| compound | space group | system | method | theoretical band gap [eV] |
|---|---|---|---|---|
| TiAl2SrO6 | #155 | at 12 GPa | WC | 1.96 |